Task: estimate the DD-r²SCANH result for Br$_{\mathrm{I}}$ in RbH$_{2}$SeI (space group Pmma) (1 in 8).
Answer: calculated widest band gap in the vicinity of the Fermi level 6.143 eV and calculated E$_{gap}$ (HOMO-LUMO) 6.143 eV

Q: What does DFT-r2SCAN give for neutral Va$_{\mathrm{Mg}}$ (site 1 of 3) in Mg$_{3}$TaIr$_{4}$ (space group P4/mmm) (32-atom cell)?
A: The mean radial shift ⟨Δr⟩ of the defect's first neighbours (negative if inward) is -0.030 Å and the maximum atomic displacement in the host lattice is 0.030 Å.

Task: estimate the DFT-PBEsol result for a (100)-oriented surface of InGa$_{2}$Al$_{3}$P$_{6}$ (space group C2) (11.7 Å film).
Answer: E$_{vac}$ − E$_{CBM}$ 4.45 eV

Task: estimate the DFT-HSE06 result for ordered Cs$_{1.5}$Rb$_{0.5}$PdH$_{2}$ (space group Amm2).
Answer: D$_{calc}$ 4.312 g cm⁻³, mean NN distance 2.275 Å, unit-cell edge length a 6.358 Å, unit-cell edge length b 6.362 Å, unit-cell edge length c 13.35 Å and average nearest-neighbor distance around Cs (CN = 5) 3.177 Å

Q: What does DFT-PBEsol give for a (100)-oriented surface of ordered Ga$_{0.4}$Al$_{0.6}$P (space group C2) (8.6 Å film)?
A: The surface energy γ is 1.49 J m-2.

Task: estimate the DFT-HSE06 result for a (110)-oriented surface of RuPtNi$_{2}$Al$_{2}$ (space group P4mm) (7.9 Å film) (remark: doubtful: it includes the strain energy of another functional's geometry).
Answer: surface energy γ 1.87 J m-2

Task: estimate the HISS result for Ca$_{2}$Au$_{4}$SO$_{7}$ (space group C2) (far pair).
Answer: calculated widest band gap in the vicinity of the Fermi level 3.637 eV and calculated E$_{gap}$ (HOMO-LUMO) 3.637 eV

Task: estimate the BEEF-vdW result for Al$_{\mathrm{Ga}}$ in Ta$_{4}$GaTe$_{4}$Se$_{4}$ (space group F$\bar{4}$3m) (1 in 4).
Answer: mean density of states in a window of roughly ±0.4 eV centred on E$_{F}$ 0.595 states/eV per atom

Task: estimate the DFT-r2SCAN result for YFe$_{2}$CoC (space group P4/mmm) (remark: doubtful).
Answer: total magnetic moment per atom 0.49 μB per atom

Q: What does DFT-HSE06 give for a (010)-oriented surface of Ca$_{2}$AuGa (space group Amm2) (8.2 Å film) (remark: doubtful: it includes the strain energy of another functional's geometry)?
A: The surface energy γ is 0.72 J m-2.

Q: What does DFT-PBEsol give for a (100)-oriented surface of TaCo$_{4}$Ga$_{3}$ (space group I4/mmm) (6.1 Å film)?
A: The calculated band gap E$_{g}$ is 0.00 eV.

Task: estimate the DFT-HSE06 result for Al$_{\mathrm{Mg}}$ (site 2 of 2) in ordered Mg$_{0.625}$Zn$_{0.375}$O (space group I4/mmm) (1 in 10).
Answer: calculated widest band gap in the vicinity of the Fermi level 3.198 eV and calculated E$_{gap}$ (HOMO-LUMO) 0.000 eV